DFT results

Crystal; Symmetry; Case; Functional; Remark; Result
gaseous In(SiMe3)Cl2; -; name: dichloro(trimethylsilyl)indium; ωB97X-D3(BJ); -; zero-point energy correction 3.115 eV
a C dangling bond (backed by three Si) near the interface of SiO2 on the polar faces of 4H-SiC; -; 0.8 Å into the 4H-SiC from interface 2, the C face, (000-1), of 4H-SiC against SiO2, total charge 0, reaction: C-H + H2O → C-OH + H2; DFT (r2SCAN); "one path at one site in one model; the reactants have a lower arrangement; not checked against measurements"; "E_TS − E_IS 6.02 eV; energy difference between final and initial states, E_f − E_i 2.36 eV"
isolated system of one neutral chromium atom and one neutral iron atom; -; b = 0 trajectory on the lowest electronic state found, as a function of relative translational energy; scalar-relativistic MP2; "not checked against measurements; less sure, as one determinant describes the pair poorly; far from CCSD(T), as second order isn't enough"; "distance of closest approach r_0 at E = 3 eV 1.243 angstrom; distance of closest approach r_0 at E = 10 eV 1.172 angstrom; distance of closest approach r_0 at E = 30 eV 1.063 angstrom"
cyclo[C(C(CH2)2)CCHC(CH3)CHCH](ads) + O(ads) → cyclo[C(C(CH)(CH2))CCHC(CH3)CHCH](ads) + OH(ads) on Ru(10-15); -; -; optB88-vdW//rev-vdW-DF2; the same calculation in rev-vdW-DF2 missed its lab check; transition-state energy relative to the separately adsorbed reactants 1.43 eV
F-terminated wurtzite ZnO(10-10) with 11.9 F/nm²; -; ligand transfer F* + CCl4 → Cl* + CFCl3, which hands Cl to a top Zn atom (originally bonded to 4 F and 1 O), surface unit cell of 1.34 nm²; RPBE//r2SCAN+rVV10; "not checked against measurements; the product has a lower form; the surface is metastable, as it has a lower form"; "overall reaction energy, separated reactants to separated products 0.66 eV; E_des(product) -0.26 eV"
clean anatase-TiO2(101) slab; -; "surface Ti atom (bonded to 5 O, and to O of the adsorbate; 0.6 Å below the adsorbate-free surface's top heavy atom) beside intact adsorbed MoO2Cl2, 0.86 nm⁻² coverage"; r2SCAN+rVV10; partly dissociated, with a bond stretched by over 18%; "shortest Ti-O bond distance 1.81 angstrom; length of the longest titanium–oxygen bond 2.07 angstrom; substrate–adsorbate bond distance d(Ti–O) 2.17 angstrom"
Rh; #225; stretched equally in all directions within (110), thickness unconstrained; DFT (r2SCAN); "not checked against measurements; run without spin, though a magnetic state lies lower at the highest stress; in r2SCAN an instability sets in before the peak"; "theoretical biaxial strength at the first true-stress peak 37.2 GPa; biaxial engineering strain at peak stress 14 %; ideal strength normalized by the biaxial modulus 0.064"
conversion of adsorbed AlH(CH3)2F and adsorbed RhF5 into adsorbed Al(CH3)2F and adsorbed RhHF5 on Al/Rh-terminated RhAl(110); -; -; harmonic transition-state theory on r2SCAN+rVV10//rev-vdW-DF2; "the same calculation in rev-vdW-DF2 missed its lab check on barriers; a pose with a barely broken bond is lower; only an estimate, as no saddle converged; further bonds break past the saddle"; "log10 of the forward reaction rate per site in s⁻¹ at unit coverages and 200 °C -7.1; log10 of the forward reaction rate per site in s⁻¹ at unit coverages and 300 °C -4.0; log10 of the forward reaction rate per site in s⁻¹ at unit coverages and 400 °C -1.8"
gaseous PO; -; name: phosphorus monoxide; ωB97M-V//ωB97X-D3(BJ); -; "P 3p character of the added electron's orbital in the geometry-optimised anion 72 %; O 2p character of the added electron's orbital in the geometry-optimised anion 23 %; fraction of the relaxed anion's excess-electron orbital outside the occupied free-atom shells 5 %; root-mean-square orbital radius r_rms of the excess electron (relaxed anion) 1.8 angstrom"
gas-phase reaction MoCp(allyl)(CO)2 → MoCp(CO)2 + allyl; -; -; ωB97M-V//PBE0-D3(BJ); "not checked against measurements; a ground state's spin is unsure"; "ΔH_diss(298 K) of the bond 331.8 kJ mol⁻¹; Gibbs free energy of reaction at 298 K and 1 bar 271 kJ mol⁻¹; Gibbs free energy of reaction at 500 K and 1 bar 229 kJ mol⁻¹; Gibbs free energy of reaction at 700 K and 1 bar 187 kJ mol⁻¹"
(2×1)-reconstructed Si(100) surface with each dimer capped by one OH and one H and all OH on the same side of the row; -; band of the bend of SiH bonded to three Si (2 modes per cell) at the reacting site after the step O-H* + HfCl4 → O-HfCl3* + HCl, 1.2 nm² supercell; DFT-PBEsol; "not checked against measurements; the product may have lower forms"; infrared intensity per cell for polarization perpendicular to the surface 0.5 km/mol
gas-phase reaction RhCl(PF3)2 + NH3 → Rh(NH2)(PF3)2 + HCl; -; -; r2SCAN-D4//PBE0-D3(BJ); not checked against measurements; enthalpy change of the reaction at 298 K 81.8 kJ mol⁻¹